First-principles data

Within RPBE ΔSCF on r2SCAN+rVV10 geometries, an Ir atom (bonded to 6 C, and to 3 Ir of the surface) of intact adsorbed (1,3-cyclohexadiene)(methylcyclopentadienyl)iridium on bare Ir(111) surface (0.98 nm⁻² coverage) (remark: its lab check passed, but had no case like this; partly dissociated, with a bond stretched by over 18%; less sure for a transition metal in a compound) is found to have an Ir 4f7/2 core-level binding energy (CLBE, Fermi-level reference, aligned to one measured peak) of 61.20 eV and an EB(Ir 4f7/2) − EB(substrate Ir 4f7/2) of 0.39 eV.